Simulation summary

formula, symmetry, case, method, remark, result, observed
ZrCo2, Fd-3m, "Al substituting for Co, 1 in 16", DFT (PBEsol), -, density of states N(E) averaged over approximately E_F ± 0.4 eV 1.205 states/eV per atom; total spin magnetic moment of the cell 0.001 μ_B; largest atomic spin magnetic moment 0.001 μ_B, -
α-La3Al11, -, "hafnium dopant on a lanthanum site (site 1 of 2), 11.1% Hf doping", SCAN, -, density of states N(E) averaged over approximately E_F ± 0.4 eV 0.377 states/eV per atom, -
Co2PtNi, Cmmm, -, r2SCAN meta-GGA, -, density of states N(E) averaged over approximately E_F ± 0.4 eV 0.840 states/eV per atom; degree of spin polarisation around E_F -68.21 %; largest atomic spin magnetic moment 1.991 μ_B, -
trigonal PtSSe, No. 156, "nitrogen dopant on a sulfur site (site 4 of 4), 25% N doping", DFT-LDA, -, density of states N(E) averaged over approximately E_F ± 0.4 eV 0.271 states/eV per atom, -
rhombohedral Mn3CuN, No. 166, -, DFT (PBE), not the ground state, density of states N(E) averaged over approximately E_F ± 0.4 eV 1.099 states/eV per atom; degree of spin polarisation around E_F -7.47 %; largest atomic spin magnetic moment 1.549 μ_B, "Mn3CuN (tetragonal, P4/mmm): ordered moment 1.12 μB (for Mn, Mn III site, approximate)"
monoclinic Mo2SeTe3, No. 6, "bismuth dopant on a tellurium site (site 3 of 6), 8.33% Bi doping", rev-vdW-DF2, -, density of states N(E) averaged over approximately E_F ± 0.4 eV 0.408 states/eV per atom, -
rhombohedral GeSb2Te4, No. 166, "tin dopant on a germanium site, sublattice concentration 1/4", SCAN, -, density of states N(E) averaged over approximately E_F ± 0.4 eV 0.464 states/eV per atom, -
anti-CdI2-type Ag2F, -, "sodium dopant on a silver site, 12.5% Na doping", DFT-LDA, "doubtful: the k-mesh, or the interpolation on it, may be too coarse", density of states N(E) averaged over approximately E_F ± 0.4 eV 0.113 states/eV per atom, -
rhombohedral Ti3HfCN3, No. 160, -, DFT (PBE), -, density of states N(E) averaged over approximately E_F ± 0.4 eV 0.361 states/eV per atom, -
monoclinic Ti5CN4, No. 12, "neutral titanium-site vacancy (next to 6 N), 30-atom simulation cell", r2SCAN meta-GGA, -, density of states N(E) averaged over approximately E_F ± 0.4 eV 0.299 states/eV per atom, -
hexagonal Ti5Ge3, No. 193, "neutral titanium-site vacancy (8-fold site), 32-atom simulation cell", DFT (PBE), -, density of states N(E) averaged over approximately E_F ± 0.4 eV 0.750 states/eV per atom, -
orthorhombic La2Au3Sb, No. 25, "neutral gold-site vacancy (next to 1 Au and 2 Sb), +1% biaxial epitaxial strain on (001) (ordered-phase indexing), 24-atom simulation cell", WC, -, density of states N(E) averaged over approximately E_F ± 0.4 eV 0.647 states/eV per atom, -